DFT results

bixbyite In2O3 (space group Ia-3), Si on O's site, charge +4, Si relaxed off the site, like an interstitial beside a vacancy / r2SCAN / distance from Si to O (the 4th nearest O among the neighbors of Si and of its starting site) 1.66 Å / stretching force constant between Si and O (the 4th nearest O among the neighbors of Si and of its starting site) 20.5 eV/Å² / distance from Si to In (the 2 nearest In among the neighbors of Si and of its starting site) 2.85 Å / stretching force constant between Si and In (the 2 nearest In among the neighbors of Si and of its starting site) 5.4 eV/Å² / distance from Si to In (the 3rd nearest In among the neighbors of Si and of its starting site) 2.90 Å / stretching force constant between Si and In (the 3rd nearest In among the neighbors of Si and of its starting site) 4.2 eV/Å²